compound  space group  system  method  remark  result
Hf2ZrGeO8  C222, #21  -  DFT (r2SCAN)  doubtful  direction-averaged hole mass m_h (harmonic mean) 4.499 m_0
TaNbO5  I4mm  at 8 GPa  DFT-PBEsol  doubtful  direction-averaged hole mass m_h (harmonic mean) 1.456 m_0
Sn2WSiO8  R3m, #160  0.5 GPa  WC  -  direction-averaged hole mass m_h (harmonic mean) 3.019 m_0
Sr2ZnN2  I4/mmm  +2% biaxial strain in the (100) plane  DFT (LDA)  doubtful  direction-averaged hole mass m_h (harmonic mean) 0.743 m_0
LiAg3O2  R-3m, #166  -  r2SCAN+D3(BJ)-ATM  -  direction-averaged hole mass m_h (harmonic mean) 0.583 m_0
SiO2  Fd-3m, #227  +3.6% [001] uniaxial strain  DFT-PBEsol  doubtful  direction-averaged hole mass m_h (harmonic mean) 1.365 m_0
InGaAl2Se6  R3  -  r2SCAN+D3(BJ)  -  direction-averaged hole mass m_h (harmonic mean) 0.511 m_0
SbScS2Te  Imm2  -  DFT-PBEsol  -  direction-averaged hole mass m_h (harmonic mean) 0.722 m_0
Mg2CdZn3O6  Cm, #8  (001)-plane biaxial strain: +0.5%  DFT-PBE  doubtful: the differences between the cells may be largely numerical noise or rounding  direction-averaged hole mass m_h (harmonic mean) 0.722 m_0
CuGaSSe  Cc, #9  (100)-plane biaxial strain: -2.4%  DFT-PBE  -  direction-averaged hole mass m_h (harmonic mean) 0.222 m_0; energy relative to the unstrained structure 10.83 meV atom⁻¹; average in-plane stress (σ_xx + σ_yy)/2 (tensile > 0) -3.443 GPa
glaserite-type K3NaCr2O8  -  ε = +3% along [0001], all other strain components zero  DFT (r2SCAN)  doubtful  direction-averaged hole mass m_h (harmonic mean) 3.867 m_0
Pb2ZrTiO6  P4/mmm, #123  -  DFT-PBE  -  direction-averaged hole mass m_h (harmonic mean) 0.419 m_0